Computed values

compound, space group, case, method, remark, result
Hg2SeS, C2/m, at the lattice parameters of Pb2SeS, DFT (PBEsol), -, wavenumber of the lowest-lying optical phonon at the Brillouin zone centre (negative if imaginary) -62.87 1/cm
La4Sc2O9, P-3m1, -, DFT (LDA), doubtful: it includes the strain energy of another functional's geometry, formation energy -3.71 eV atom⁻¹
Tl2PtBr5Cl, I4mm, -, WC, -, V/N 27.5 Å³/atom
SrOs2O6, P-31m, -, hybrid DFT (HSE06), -, formation energy -1.33 eV atom⁻¹